Calculated properties

C migration along the Σ5 (310)[001] symmetric tilt grain boundary in fcc Cu by DFT (PBEsol) (remark: the same calculation in r2SCAN missed its lab check) → segregation energy referenced to the solute's lowest-energy site in bulk Cu (negative values favor segregation) -0.95 eV